- Ag7Zr6F31 (space group R-3), -1% uniaxial strain along [11-20]: GW (G0W0@r2SCAN) computed direct band gap 5.838 eV